Computed values

Crystal & Case & Method & Remark & Core-level Al 2p3/2 binding energy (from the vacuum level of the adsorbate-free surface, calibrated to one measured line) [eV] \\
\hline
amorphous Al$_{2}$O$_{3}$ with 7.2 OH groups/nm² & surface Al atom (bonded to 4 O, and to C of the adsorbate; 1.5 Å below the adsorbate-free surface's top heavy atom) beside reacted InMe3 (split into C2H6In (on O) and CH3 (on Al)), adsorbed at an areal density of 0.90/nm² & HSE06 ΔSCF on r2SCAN+rVV10 geometries & its lab check passed, but had no case like this; one small patch, and a learned potential made the glass; the surface is metastable, as it has a lower form; its calibration, in a metal, may not carry over; other products may be lower & 79.02 \\